DFT results

Within r2SCAN+rVV10, a wurtzite-phase Al₀.₆₇Sc₀.₃₃N (0001) layer between two grounded Ti-terminated TiN (111) contacts (8 cation planes thick, ordered alloy with zigzag chains of the rarer cation, rock-salt TiN strained to fit the film, abrupt single-domain model, polarized from bottom to top, with one added N atom in the layer of cation plane 3 from the bottom, one per 55 Å², neutral cell, planes counted from the interface that the polarization points away from) (remark: not checked against measurements; the electrode is strained by up to 5.6%) is found to have a density of states at the Fermi level in cation plane 7 of 0.0071 per eV per cation and a density of states at the Fermi level in cation plane 8 of 0.025 per eV per cation.
Within r2SCAN+rVV10, the etch step H2O2(g) → H2O (near the surface, with no covalent bond to it) + O (on the site's own Si and its neighbour H), with the surface's Si-H (the named bond) parted (the first reaction of H2O2 near the Si-H end group's bond of (*Si)(*SiH)2SiH) on Si(110) with a single hydrogen atom chemisorbed on each first-layer silicon atom (1.25 nm² cell) (remark: its k-points omit Γ, so the gap may be too wide) is found to have a calculated gap of the thin slab with its surface states (before the step) of 2.07 eV, a calculated gap of the thin slab with its surface states (at the transition state) of 1.34 eV and a calculated gap of the thin slab with its surface states (with the products adsorbed) of 2.08 eV.
Within r2SCAN meta-GGA, titanium at the coherent interface between Ir(111) and Ru(0001) (most stable site, one solute atom per 0.77 nm², matched at 1:1 surface cells, rotated by 0°, Ru strained by 0.5% and 0.5%) (remark: an idealized interface, with no sites tried inside the Ru) is found to have a shortest Ti-Ir distance from the solute of 2.70 Å, a Bader charge of the Ti solute of 1.61 e and a Voronoi volume of the Ti solute of 14.1 Å³.
Within rev-vdW-DF2, Co_2 cluster on the clean GaN(101̄0) surface (lowest form found, unreacted with the surface) (remark: the same calculation in r2SCAN+rVV10 missed its lab check; the intact adatom is only metastable) is found to have a binding energy per atom against isolated adatoms (positive if bound) of 0.73 eV and an energy to detach one atom as an isolated adatom of 1.47 eV.